Calculated properties

r²SCAN+rVV10 run on Im-3m Ta(110) on P2/c MgWO4(010) finished: smallest cross-interface atomic separation = 2.15 Å, interfacial dipole shift = 1.35 eV